Simulation summary

a pair of neutral Br and Hg atoms in vacuum (classical trajectories on the repulsive branch of the lowest potential curve found, at the stated c.m. energy) was studied in scalar-relativistic CCSD(T) (remark: not checked against measurements), where its momentum-transfer cross section (at 100 eV) equals 5.11 Å², its momentum-transfer cross section (at 300 eV) equals 3.32 Å², its momentum-transfer cross section (at 1000 eV) equals 1.91 Å² and its momentum-transfer cross section (at 3000 eV) equals 1.04 Å².